DFT results

Calculations on tetragonal HfO2:Sr,W (P42/nmc, 3.12% Sr and 3.12% W relative to all cations) (stress-free, Hf30SrWO64 SQS supercell, one configuration) with r²SCAN+rVV10 (remark: the tetragonal cell is distorted, and is tetragonal only on average) yield a mean qB(Sr) of 1.59 e, a mean qB(Hf) of 2.74 e, a mean qB(W) of 3.11 e and a mean qB(O) of -1.36 e.